GGA-PBEsol run on LiSbS2 (space group P3m1) finished: volume = 24.7 Å³ per atom
GGA-PBE run on GaAlO3 (space group Cm), at 5 GPa finished: lattice constant a = 12.07 Å, lattice constant b = 2.986 Å, lattice constant c = 5.730 Å, density = 4.791 g/cm³, mean distance to the nearest neighbour = 1.829 Å, shortest distance from Ga to its first shell of neighbours = 1.828 Å
revPBE run on PbCdSe2 (space group R-3m) finished: elastic Debye temperature = 190.2 K
r²SCAN run on ZrNbRu2Si2 (space group Pm), -1% biaxial strain in the (010) plane finished: longest distance from Si to its first shell of neighbours = 2.775 Å, strain normal to the (010) plane = 1.372 %
GGA-PBEsol run on MoFe2Al (space group Fm-3m) finished: elastic Debye temperature = 436.9 K
GGA-PBE run on WMoCo2Al4 (space group Pmm2), -0.5% biaxial strain in the (001) plane (remark: not the ground state) finished: lattice constant a = 3.491 Å, lattice constant b = 3.839 Å, lattice constant c = 8.273 Å, density = 7.571 g/cm³, mean distance to the nearest neighbour = 2.585 Å, shortest distance from Co to its first shell of neighbours = 2.569 Å
GGA-PBE run on Cd4Mg3SeTe6 (space group R3m) finished: formation energy = -0.65 eV per atom
r²SCAN run on ordered PtGe0.5Si0.5 (space group P2_1/m) finished: density of states within about 0.2 eV of the Fermi level = 0.226 states/eV per atom